Simulation summary

| crystal | system | theory | MLIP-BTE fraction of phonon thermal conductivity arising from intermode tunneling at 300 K [%] | MLIP-BTE ratio of four-phonon to total scattering for heat-conducting modes at T = 300 K [%] | thermal-conductivity-weighted median phonon mean free path at 300 K from the BTE with a machine-learning interatomic potential [nm] | κ_ph(300 K) along a from Boltzmann transport with a machine-learned force field [W/m-K] | κ_lat along the b axis at 300 K from the phonon Boltzmann equation with a machine-learned potential [W/m-K] | lattice thermal conductivity along the c axis at 300 K (BTE, MLIP) [W/m-K] |
|---|---|---|---|---|---|---|---|---|
| chalcopyrite cadmium silicon arsenide | temperature: 300, grain: 50 | Boltzmann equation in PET-MAD, on a structure that the potential relaxed and DFT didn't | 1.38 | 12.3 | 243.2 | 8.83 | 8.83 | 8.31 |